Simulation summary

SCAN gives BaSr2Mg [Fm-3m] (remark: doubtful) a N(E) within ~0.2 eV of EF of 0.823 states/eV per atom and a mean Fermi velocity ⟨vF⟩ of 3.285 10⁵ m/s.
rMS-RPBEl gives orthorhombic osmium diboride (-1% isotropic strain within the (001) plane) a N(E) within ~0.2 eV of EF of 0.194 states/eV per atom, a strain energy of 4.158 meV/atom and a mean biaxial stress (tension positive) of -7.285 GPa.
DFT (LDA) gives L12 Ni3Sn [Pm-3m] a N(E) within ~0.2 eV of EF of 0.675 states/eV per atom and a mean Fermi velocity ⟨vF⟩ of 1.495 10⁵ m/s.
OFR2 gives TaNb2Au6 [R-3m] (6 GPa) a N(E) within ~0.2 eV of EF of 0.279 states/eV per atom.
DFT-r2SCAN predicts that Ni4InGe3 [Im-3m] has a N(E) within ~0.2 eV of EF of 0.450 states/eV per atom.
DFT-r2SCAN gives Mn2OsSn [F-43m] (lattice parameters set to Mn2FeSn values) a N(E) within ~0.2 eV of EF of 0.495 states/eV per atom, a mean Fermi velocity ⟨vF⟩ of 3.571 10⁵ m/s, a spin polarization around the Fermi energy of -16.63 % and a max. atomic spin moment ms of 3.970 μB.
DFT-r2SCAN gives Zr2TaSiC4 [P3m1] (+1.5% isotropic strain within the (11-20) plane) a N(E) within ~0.2 eV of EF of 0.388 states/eV per atom, a strain energy of 6.142 meV/atom and a mean biaxial stress (tension positive) of 4.556 GPa.
DFT (LDA) predicts that Mo4AlGeC2 [P-6m2] has a N(E) within ~0.2 eV of EF of 0.549 states/eV per atom.